We ran DFT-PBEsol on NaTl-type LiGa (remark: without LO-TO splitting) and found that its highest zone-center phonon frequency is 366 cm-1.